Calculated properties

Crystal & Symmetry & Case & Method & Remark & Mean lateral strain ε$_{lat}$ [%] \\
\hline
Ge1 Si1 W1 & I4mm & -2.4% [110] uniaxial strain & GGA-PBE & - & 0.379 \\
alpha-Si$_3$N$_4$ & - & -1% [1-100] uniaxial strain & GGA-PBEsol & - & 0.260 \\
F1 Mn7 Na1 O7 & P3m1 & -0.8% [0001] uniaxial strain & GGA-PBE & not the ground state & 0.286 \\
hexagonal diamond Si & P63/mmc & -1% uniaxial strain along [1-100] & GGA-PBEsol & - & 0.202 \\
Pt2 Te3 & R-3m & +3.6% [0001] uniaxial strain & PBE+D3(BJ) & - & -0.711 \\
C7 Si6 Ti1 & R3m & -0.75% [0001] uniaxial strain & GGA-PBEsol & - & 0.102 \\
tetragonal ZrO$_2$ & - & -1.2% [001] uniaxial strain & GGA-PBEsol & - & 0.136 \\
Hg4 S7 Se1 Zn4 & P3m1 & -1.5% [0001] uniaxial strain & GGA-PBE & - & 0.476 \\
tetragonal K$_2$SnCl$_6$ & - & -3% [001] uniaxial strain & r²SCAN & - & 1.187 \\
Sn2S2SeTe & P3m1 & -0.5% uniaxial strain along [0001] & PBE+D3(BJ) & - & 0.074 \\
Re1 Rh1 & P4/mmm & +1% [110] uniaxial strain & GGA-PBE & - & -0.328 \\
Ca2 O6 Si1 Ti1 & P4/mmm & +0.5% [110] uniaxial strain & GGA-PBEsol & - & -0.112 \\